crystal & space group & case & theory & remark & result \\
\hline
intermetallic Mg₃RuNi₂In₃ & P-62m & - & PBEsol & - & lowest optical-branch frequency at the BZ center (negative for an imaginary mode) 71.67 cm⁻¹ \\
In₃Ga₃Al₂P₈ (indium gallium aluminum phosphide) & R3m & - & HSE06 & - & calculated VBM–CBM gap 1.8 eV \\
intermetallic NbMo₂ & Fd-3m & - & SevenNet-l3i5 (machine-learned potential) & without LO-TO splitting & highest Γ-point phonon frequency 241 cm⁻¹ \\
CsK₃Cl₄ (cesium potassium chloride) & Cmmm & - & PBEsol & - & direction-averaged optical dielectric constant 2.426; long-wavelength index of refraction (isotropic average) 1.558 \\
Sn₂Zn₂Se₃Te & Cm & - & PBEsol & doubtful & direction-averaged optical dielectric constant 18.16; long-wavelength index of refraction (isotropic average) 4.262 \\
PbTi₂SnO₆ (lead titanium tin oxide) & Amm2 & +1.2% biaxial strain parallel to (001) & mBEEF & - & total energy per atom referenced to zero strain 2.303 meV per atom; direction-averaged in-plane stress σ_ip (positive for tension) 2.547 GPa \\
intermetallic V₃Cr₇W₂ & Immm & - & SevenNet-0 (machine-learned potential) & - & maximum zone-centre phonon frequency ω_max of the modelled cell 243.2 cm⁻¹; mixing enthalpy with respect to Fm-3m VW₃ and Fm-3m VCr₃ -69.79 meV per atom \\
intermetallic Hf₂MoAu & Fm-3m & - & MACE-MPA-0 (machine-learned potential) & - & bulk modulus 175 GPa \\
Ge₂C₃ & I-4m2 & - & HSE06 & - & calculated E_g^dir 1.933 eV \\
Cs₂ThSnS₄ (cesium thorium tin sulfide) & P2/m & - & r2SCAN & without LO-TO splitting & highest Γ-point phonon frequency 287 cm⁻¹ \\
intermetallic Ca₅Cd & P4/mmm & - & r2SCAN & - & unit cell dimension a 3.916 angstrom; c 14.87 angstrom; density 2.278 g cm⁻³; average nearest-neighbour interatomic distance 3.613 angstrom; average nearest-neighbor distance around Cd (CN = 8) 3.310 angstrom \\
titanium orthosilicate & I4₁/a & - & HISS & - & calculated VBM–CBM gap 5.0 eV \\